When barium tetragermanate-type BaSi4O9 (P321, #150) is calculated with AMSET (on r²SCAN's bands), the electron mobility (μe) in the PD is 14.5 cm²/(V s) and the mobility μp of holes in the photodiode material is 1.9 cm²/(V s).
When Li2PtO2 (Immm) is calculated with r²SCAN, the mass per unit volume is 7.66 g/cm^3, the formation energy with respect to competing phases is 27 meV per atom and the E_coh is 4.37 eV/atom.